{"formula": "CCCC* → 2 C2* on Ir(111)", "xc": "harmonic transition-state theory on rev-vdW-DF2", "remark": "this method missed its lab check on barriers", "log10 of the forward rate constant in s⁻¹ (200 °C)": -0.6, "log10 of the forward rate constant in s⁻¹ (300 °C)": 1.9, "log10 of the forward rate constant in s⁻¹ (400 °C)": 3.6, "log10 of the backward rate constant in s⁻¹ (300 °C, per site at unit coverages)": 1.8}
{"formula": "reaction Ru(tmm)(CO)* → Ru(tmm)* + CO* on Ru(10-15)", "case": "tmm: trimethylenemethane", "xc": "harmonic transition-state theory on r2SCAN+rVV10//rev-vdW-DF2", "remark": "the same calculation in rev-vdW-DF2 missed its lab check on barriers", "log10 of the forward rate constant in s⁻¹ (200 °C)": 10.5, "log10 of the forward rate constant in s⁻¹ (300 °C)": 10.9, "log10 of the forward rate constant in s⁻¹ (400 °C)": 11.3, "log10 of the backward rate constant in s⁻¹ (300 °C, per site at unit coverages)": 10.1}
{"formula": "surface reaction NHN_ads → NH_ads + N_ads on single-crystal W(110)", "xc": "harmonic transition-state theory on optB88-vdW//rev-vdW-DF2", "remark": "the same calculation in rev-vdW-DF2 missed its lab check on barriers", "log10 of the forward rate constant in s⁻¹ (200 °C)": 11.9, "log10 of the forward rate constant in s⁻¹ (300 °C)": 12.2, "log10 of the forward rate constant in s⁻¹ (400 °C)": 12.4, "log10 of the backward rate constant in s⁻¹ (300 °C, per site at unit coverages)": -8.8}
{"formula": "reaction Ni(tmeda)Cl2* + H* → Ni(tmeda)Cl* + HCl* on Si-terminated NiSi2(111)", "case": "tmeda: tetramethylethylenediamine", "xc": "harmonic transition-state theory on RPBE//rev-vdW-DF2", "remark": "a lower path, on which other bonds change too, may exist; only an estimate, as no saddle converged; further bonds break past the saddle", "log10 of the forward rate constant in s⁻¹ (200 °C, per site at unit coverages)": 4.2, "log10 of the forward rate constant in s⁻¹ (300 °C, per site at unit coverages)": 5.9, "log10 of the forward rate constant in s⁻¹ (400 °C, per site at unit coverages)": 7.0, "log10 of the backward rate constant in s⁻¹ (300 °C, per site at unit coverages)": 3.1}
{"formula": "reaction Mo(N(CH3)2)(NH)* + H* → Mo(NH)* + HN(CH3)2* on Mo/N-terminated β-Mo2N(001)", "xc": "harmonic transition-state theory on r2SCAN+rVV10//rev-vdW-DF2", "remark": "the same calculation in rev-vdW-DF2 missed its lab check on barriers; the saddle is only one stage's, and another may be higher; a much lower path may exist; DFT didn't follow the whole path", "log10 of the forward rate constant in s⁻¹ (200 °C, per site at unit coverages)": -10.0, "log10 of the forward rate constant in s⁻¹ (300 °C, per site at unit coverages)": -5.9, "log10 of the forward rate constant in s⁻¹ (400 °C, per site at unit coverages)": -3.1}
{"formula": "the reaction Al(Me-amd)Cl* → AlCl* + Me-amd* on Al/Sc-terminated Al3Sc(111)", "case": "Me-amd: N,N'-dimethylacetamidinate", "xc": "harmonic transition-state theory on RPBE//rev-vdW-DF2", "log10 of the forward rate constant in s⁻¹ (200 °C)": 4.3, "log10 of the forward rate constant in s⁻¹ (300 °C)": 5.5, "log10 of the forward rate constant in s⁻¹ (400 °C)": 6.4, "log10 of the backward rate constant in s⁻¹ (300 °C, per site at unit coverages)": 13.1}
{"formula": "surface reaction CH3N(CH3)CH2CN(CH3)CH3_ads → CH3N(CH2)CH2CN(CH3)CH3_ads + H_ads on single-crystal Co(0001)", "xc": "harmonic transition-state theory on rev-vdW-DF2", "remark": "this method missed its lab check on barriers", "log10 of the forward rate constant in s⁻¹ (200 °C)": 6.4, "log10 of the forward rate constant in s⁻¹ (300 °C)": 7.5, "log10 of the forward rate constant in s⁻¹ (400 °C)": 8.3, "log10 of the backward rate constant in s⁻¹ (300 °C, per site at unit coverages)": 5.4}
{"formula": "elementary step SiH3I* → SiH2I* + H* at the Si/Ti-terminated (0001) surface of Ti5Si3", "xc": "harmonic transition-state theory on RPBE//rev-vdW-DF2", "remark": "its magnetic state may differ from rev-vdW-DF2's; the program warned about an electronic state; an adsorbate has partly split; the barrier may be too low, as DFT didn't follow the whole path; it probably has a faster way to split", "log10 of the forward rate constant in s⁻¹ (200 °C)": 9.5, "log10 of the forward rate constant in s⁻¹ (300 °C)": 10.2, "log10 of the forward rate constant in s⁻¹ (400 °C)": 10.7}
{"formula": "elementary step Ti(CH3)Br3* + * → TiBr3* + CH3* on Al-terminated Al3Ti(110)", "xc": "harmonic transition-state theory on RPBE//rev-vdW-DF2", "remark": "a stray imaginary mode, so a lower structure may lie near; no saddle was found on the path", "log10 of the forward rate constant in s⁻¹ (200 °C)": 10.4, "log10 of the forward rate constant in s⁻¹ (300 °C)": 11.3, "log10 of the forward rate constant in s⁻¹ (400 °C)": 11.9}
{"formula": "reaction Al(C2H5)(Cp)* → Al(Cp)* + C2H5* on Al/Co-terminated CoAl(110)", "xc": "harmonic transition-state theory on rev-vdW-DF2", "remark": "this method missed its lab check on barriers", "log10 of the forward rate constant in s⁻¹ (200 °C)": 1.1, "log10 of the forward rate constant in s⁻¹ (300 °C)": 2.9, "log10 of the forward rate constant in s⁻¹ (400 °C)": 4.2, "log10 of the backward rate constant in s⁻¹ (300 °C, per site at unit coverages)": 5.0}
{"formula": "the reaction cyclo[CH2CH2CHCHCH2CHCHCH]* + O* → cyclo[CH2CHCHCH2CHCHCHCH]* + OH* on Cu(111)", "xc": "harmonic transition-state theory on RPBE//rev-vdW-DF2", "log10 of the forward rate constant in s⁻¹ (200 °C, per site at unit coverages)": 5.7, "log10 of the forward rate constant in s⁻¹ (300 °C, per site at unit coverages)": 7.0, "log10 of the forward rate constant in s⁻¹ (400 °C, per site at unit coverages)": 7.8, "log10 of the backward rate constant in s⁻¹ (300 °C, per site at unit coverages)": 9.2}
{"formula": "the reaction AlBrCl* → AlCl* + Br* on Al-terminated γ-TiAl(110)", "xc": "harmonic transition-state theory on r2SCAN+rVV10//rev-vdW-DF2", "remark": "the same calculation in rev-vdW-DF2 missed its lab check on barriers; the slab's lower magnetic state isn't used", "log10 of the forward rate constant in s⁻¹ (200 °C)": 9.3, "log10 of the forward rate constant in s⁻¹ (300 °C)": 9.9, "log10 of the forward rate constant in s⁻¹ (400 °C)": 10.3, "log10 of the backward rate constant in s⁻¹ (300 °C, per site at unit coverages)": 11.4}
{"formula": "F atom transfer from adsorbed PF3 to the Si-terminated CoSi2(111) surface, leaving PF2*", "xc": "harmonic transition-state theory on r2SCAN+rVV10//rev-vdW-DF2", "remark": "the same calculation in rev-vdW-DF2 missed its lab check on barriers", "log10 of the forward rate constant in s⁻¹ (200 °C)": 1.4, "log10 of the forward rate constant in s⁻¹ (300 °C)": 3.4, "log10 of the forward rate constant in s⁻¹ (400 °C)": 4.8, "log10 of the backward rate constant in s⁻¹ (300 °C, per site at unit coverages)": 3.7, "log10 of the reaction probability per collision from the gas (300 °C)": -0.1}
{"formula": "the reaction SiCH3* + H* → CH4* + Si* on Ni/Si-terminated NiSi(111)", "xc": "harmonic transition-state theory on optB88-vdW//rev-vdW-DF2", "remark": "the same calculation in rev-vdW-DF2 missed its lab check on barriers", "log10 of the forward rate constant in s⁻¹ (200 °C, per site at unit coverages)": -11.2, "log10 of the forward rate constant in s⁻¹ (300 °C, per site at unit coverages)": -7.0, "log10 of the forward rate constant in s⁻¹ (400 °C, per site at unit coverages)": -4.1, "log10 of the backward rate constant in s⁻¹ (300 °C, per site at unit coverages)": -3.5}
{"formula": "the reaction SiBr3I* → SiBr2I* + Br* on Si-terminated tetragonal MoSi2(112)", "xc": "harmonic transition-state theory on rev-vdW-DF2", "remark": "this method missed its lab check on barriers; an adsorbate has partly split", "log10 of the forward rate constant in s⁻¹ (200 °C)": 10.9, "log10 of the forward rate constant in s⁻¹ (300 °C)": 11.1, "log10 of the forward rate constant in s⁻¹ (400 °C)": 11.3}
{"formula": "reaction Rh(acac)(CO)2* → Rh(CO)2* + acac* on Rh(111) precovered with 10.2 H per nm²", "case": "1.57 nm² cell, acac: acetylacetonate", "xc": "harmonic transition-state theory on optB88-vdW//rev-vdW-DF2", "remark": "the same calculation in rev-vdW-DF2 missed its lab check on clean surfaces' barriers; the barrier may be too high, as the path starts above the reactants' lowest state; may be too fast, as any rise to the separated fragments isn't counted", "log10 of the forward rate constant in s⁻¹ (200 °C)": -1.8, "log10 of the forward rate constant in s⁻¹ (300 °C)": 0.8, "log10 of the forward rate constant in s⁻¹ (400 °C)": 2.7, "log10 of the reaction probability per collision from the gas (300 °C, if the layer doesn't block it)": 0.0}
{"formula": "surface reaction MoOBr2_ads → MoBr2_ads + O_ads on single-crystal Mo(111)", "xc": "harmonic transition-state theory on optB88-vdW//rev-vdW-DF2", "remark": "the same calculation in rev-vdW-DF2 missed its lab check on barriers", "log10 of the forward rate constant in s⁻¹ (200 °C)": 7.8, "log10 of the forward rate constant in s⁻¹ (300 °C)": 8.7, "log10 of the forward rate constant in s⁻¹ (400 °C)": 9.4, "log10 of the backward rate constant in s⁻¹ (300 °C, per site at unit coverages)": 8.2}
{"formula": "reaction Ru(dmbd)(CO)2* → Ru(CO)2* + dmbd* on Ru/Si-terminated CsCl-type RuSi(110)", "case": "dmbd: 2,3-dimethylbutadiene", "xc": "harmonic transition-state theory on optB88-vdW//rev-vdW-DF2", "remark": "the same calculation in rev-vdW-DF2 missed its lab check on barriers; the saddle has no imaginary mode on a rigid slab", "log10 of the forward rate constant in s⁻¹ (200 °C)": 2.1, "log10 of the forward rate constant in s⁻¹ (300 °C)": 4.0, "log10 of the forward rate constant in s⁻¹ (400 °C)": 5.3, "log10 of the backward rate constant in s⁻¹ (300 °C, per site at unit coverages)": 5.3}
{"formula": "O atom transfer from adsorbed MoO2Br2 to the Si-terminated Mo3Si(110) surface, leaving MoOBr2*", "xc": "harmonic transition-state theory on RPBE//rev-vdW-DF2", "remark": "it probably has a faster way to split", "log10 of the forward rate constant in s⁻¹ (200 °C)": 5.9, "log10 of the forward rate constant in s⁻¹ (300 °C)": 7.2, "log10 of the forward rate constant in s⁻¹ (400 °C)": 8.1, "log10 of the backward rate constant in s⁻¹ (300 °C, per site at unit coverages)": 6.6, "log10 of the reaction probability per collision from the gas (300 °C)": -0.5}
{"formula": "the reaction Al(CH3CH(CH2)CH3)3F* → Al(CH3CH(CH2)CH3)3* + F* on Al-terminated RuAl(100)", "xc": "harmonic transition-state theory on RPBE//rev-vdW-DF2", "remark": "only an estimate, as no saddle converged", "log10 of the forward rate constant in s⁻¹ (200 °C)": 5.2, "log10 of the forward rate constant in s⁻¹ (300 °C)": 6.5, "log10 of the forward rate constant in s⁻¹ (400 °C)": 7.5, "log10 of the backward rate constant in s⁻¹ (300 °C, per site at unit coverages)": 13.1}
{"formula": "dissociation step *Ir(CH2CHCH2)3 → *Ir(CH2CHCH2)2 + *CH2CHCH2 on the (110) facet of IrAl terminated by both Al and Ir", "xc": "harmonic transition-state theory on rev-vdW-DF2", "remark": "this method missed its lab check on barriers; only an estimate, as no saddle converged", "log10 of the forward rate constant in s⁻¹ (200 °C)": 6.7, "log10 of the forward rate constant in s⁻¹ (300 °C)": 8.0, "log10 of the forward rate constant in s⁻¹ (400 °C)": 8.9, "log10 of the reaction probability per collision from the gas (300 °C)": -4.1}
{"formula": "the reaction AlH3(N(CH3)3)* → AlH3* + N(CH3)3* on Al/Ni-terminated NiAl(110) precovered with 12.8 Al per nm²", "case": "0.94 nm² cell", "xc": "harmonic transition-state theory on r2SCAN+rVV10//rev-vdW-DF2", "remark": "the same calculation in rev-vdW-DF2 missed its lab check on clean surfaces' barriers; only an estimate, as no saddle converged; may be too fast, as any rise to the separated fragments isn't counted", "log10 of the forward rate constant in s⁻¹ (200 °C)": 6.5, "log10 of the forward rate constant in s⁻¹ (300 °C)": 7.9, "log10 of the forward rate constant in s⁻¹ (400 °C)": 8.9, "log10 of the reaction probability per collision from the gas (300 °C)": -0.1}
{"formula": "I atom transfer from adsorbed SiCl2I2 to the Si-terminated TaSi2(10-12) surface, leaving SiCl2I*", "xc": "harmonic transition-state theory on rev-vdW-DF2", "remark": "this method missed its lab check on barriers", "log10 of the forward rate constant in s⁻¹ (200 °C)": 11.3, "log10 of the forward rate constant in s⁻¹ (300 °C)": 11.5, "log10 of the forward rate constant in s⁻¹ (400 °C)": 11.7, "log10 of the reaction probability per collision from the gas (300 °C)": -0.9}
{"formula": "F atom transfer from adsorbed SiF2I to the Si-terminated NbSi2(10-12) surface, leaving SiFI*", "xc": "harmonic transition-state theory on rev-vdW-DF2", "remark": "this method missed its lab check on barriers", "log10 of the forward rate constant in s⁻¹ (200 °C)": 6.6, "log10 of the forward rate constant in s⁻¹ (300 °C)": 7.7, "log10 of the forward rate constant in s⁻¹ (400 °C)": 8.4, "log10 of the backward rate constant in s⁻¹ (300 °C, per site at unit coverages)": 10.6}